Simulation summary

Task: estimate the r2SCAN result for K4MnNp3O12 (potassium manganese neptunium oxide) (Im-3m).
Answer: energy offset ΔE to the next same-spin valence band 0.00 eV

Task: estimate the r2SCAN result for Li3SmS3 (lithium samarium sulfide) (R-3).
Answer: electron effective mass for density of states calculations 3.7 mₑ, conduction band effective density of states N_c at 300 K 1.8e+20 cm^-3, splitting between the lowest and second-lowest conduction bands 0.21 eV, hole effective mass m_h* 1.1 mₑ, m_h* (DOS) 1.3 mₑ and N_V (300 K) 3.9e+19 cm^-3

Q: What does r2SCAN give for V2Cr4Ga3C3 (vanadium chromium gallium carbide) (C2/c)?
A: The nearest-neighbour bond length d(Cr–C) is 1.98 Å, the nearest-neighbour bond length d(V–C) is 2.00 Å and the nearest-neighbour bond length d(Cr–Ga) is 2.64 Å.

Q: What does r2SCAN give for Ga2SiF6 (Pnnm)?
A: The nearest-neighbour bond length d(Si–F) is 1.70 Å and the nearest-neighbour bond length d(Ga–F) is 2.28 Å.